Formula	Symmetry	System	Functional	Remark	Result	observed
HfS₄Sr₂	Pbam, orthorhombic	-	r2SCAN meta-GGA	-	calculated E_gap 1.9 eV	-
ZrGaAl2	I4/mmm	at 5 GPa	GGA-PBEsol	-	calculated E_gap 0.0 eV	-
AgAu₅Zn	P4/mmm, tetragonal	-	PET-OMAD-S (machine-learned potential)	-	elastic stiffness coefficient c44 43.06 GPa; VRH Poisson's ratio 0.400; longitudinal wave velocity of the polycrystalline aggregate 3.313 km/s; polycrystalline transverse sound velocity 1.353 km/s; Debye temperature from elastic constants 176.5 K	-
Cu₃Ga₂O₆Sc	P3̄m1, trigonal	-	r2SCAN meta-GGA	-	electron effective mass 0.51 mₑ	-
ordered BaZr₀.₅Ti₀.₅N₂	P4mm, tetragonal	+2.4% biaxial strain in the (001) plane	DFT-LDA	-	E_strained − E_unstrained 13.13 meV per atom; average in-plane stress (tensile positive) 5.361 GPa	-
Fe₂Sb₂Sr	P3̄m1, trigonal	-	HSE06 hybrid DFT	doubtful: it relaxed to a cell whose proportions differ from the given one's by over 8%	calculated E_gap 0.0 eV	-
GdScO3	Pnma	+3% uniaxial strain along [100]	r2SCAN meta-GGA	-	highest spin magnetic moment among all atomic sites 6.917 μ_B; E_strained − E_unstrained 8.374 meV per atom; uniaxial stress (tension positive) 7.174 GPa	-
ordered Ga₀.₇₅Al₀.₂₅P₀.₅Sb₀.₅	R3m, rhombohedral	+2.4% uniaxial strain along [11-20]	GGA-PBEsol	-	E_strained − E_unstrained 3.594 meV per atom; uniaxial stress (tension positive) 2.021 GPa	-
AsCdGaS	R3m, rhombohedral	+2% biaxial strain in the (0001) plane	evGW0@PBEsol	-	calculated direct band gap 1.272 eV	-
H	P63/mmc	at 4 GPa	DFT-LDA	without LO-TO splitting	highest phonon wavenumber at q = 0 (without LO–TO splitting) 4181 1/cm	-
Al₂NiRh	Fm3̄m, cubic	-	PBEsol+DMFT	-	calculated E_gap 0.0 eV	-
GaCl2I	C2/m	-	DFT-LDA	doubtful: it relaxed to a cell whose proportions differ from the given one's by over 8%; without LO-TO splitting	highest phonon wavenumber at q = 0 (without LO–TO splitting) 412 1/cm	-
akimotoite (MgO₃Si)	-	+1.5% uniaxial strain along [0001]	HSE06 hybrid DFT	-	calculated E_gap 8.1 eV	unstrained MgO3Si (enstatite, Pbca): band gap = 8.8 eV (300 K, normal-incidence specular reflectance)
ordered Cs₁.₅Rb₀.₅NaAs	P3m1, trigonal	on the lattice of Cs3RbNa2P2	HSE06 hybrid DFT	doubtful: it relaxed to a cell whose proportions differ from the given one's by over 8%	calculated E_gap 0.6 eV	-
Al₂Cd₃La	P6/mmm, hexagonal	-	GGA-PBEsol	without LO-TO splitting	highest phonon wavenumber at q = 0 (without LO–TO splitting) 290 1/cm	-
B3 BeS	-	-	PET-OMat-S+D3(BJ) (machine-learned potential)	-	V/N 14 Å^3/atom	-
BaSr2MgTe4	Cmmm	-	r2SCAN meta-GGA	-	V/N 36 Å^3/atom	-
AlIn₃N₃Sb	R3m, rhombohedral	-	r2SCAN meta-GGA	-	V/N 18 Å^3/atom	-
Ba₄O₈SnZr	Cmmm, orthorhombic	-	r2SCAN meta-GGA	-	average bond length from Sn to its 6 closest atoms 2.081 Å	-
BrCl₄ITl₂Zr	Cm, monoclinic	-	r2SCAN meta-GGA	-	V/N 32 Å^3/atom	-
CdLuNO	Pmma, orthorhombic	on the lattice of MgLuNO	DD-RSH-CAM	-	calculated direct band gap 2.631 eV	-
Br₃IPt	C2/m, monoclinic	-	rVV10	-	mean shortest distance from Br to any other atom 2.562 Å	-
ordered Cd₀.₂₅Zn₀.₅Hg₀.₂₅Se₀.₂₅Te₀.₇₅	Cm, monoclinic	-	GGA-PBEsol	without LO-TO splitting	highest phonon wavenumber at q = 0 (without LO–TO splitting) 185 1/cm	-
Co₂Ir₃RhTa₂	Fmmm, orthorhombic	-	HSE06 hybrid DFT	-	E_form -0.5 eV atom⁻¹	-
Cu₃Ni₂	P3̄m1, trigonal	-	GGA-PBEsol	-	ρλ along the c-axis 10.50 10⁻¹⁶ Ω m²	-
Mg₄Se₂SnTe₃	R3m, rhombohedral	+2% biaxial strain in the (0001) plane, other dimensions held	r2SCAN+rVV10	-	E_strained − E_unstrained 7.681 meV per atom; average in-plane stress (tensile positive) 2.366 GPa	-
ordered Hg₀.₇₅Zn₀.₂₅Te	R3m, rhombohedral	-	HISS	-	calculated E_gap 0.6 eV	-
HfS₃SeTa	P3m1, trigonal	-	rVV10	-	elastic stiffness coefficient c33 48.64 GPa; elastic stiffness coefficient c44 12.25 GPa; VRH Poisson's ratio 0.236	-
Cl₅Cs₂Ga	I4mm, tetragonal	-	AM05	-	V/N 36 Å^3/atom	-
CdHg₂SeTe₂	Cmc2₁, orthorhombic	-	r2SCAN meta-GGA	-	density 7.056 g cm⁻³; avg. NN distance r_NN 2.730 Å; a-axis lattice constant 13.63 Å; lattice parameter b 7.857 Å; c-axis length 7.454 Å; average bond length from Te to its 4 closest atoms 2.840 Å	-
Ge₆S₅Se	Cm, monoclinic	-	r2SCAN+rVV10	-	average bond length from Se to its 3 closest atoms 2.537 Å; average bond length from S to its 3 closest atoms 2.421 Å	-
AlCo₂Ge₂	P3̄m1, trigonal	-	HSEsol+SOC	-	calculated E_gap 0.0 eV	-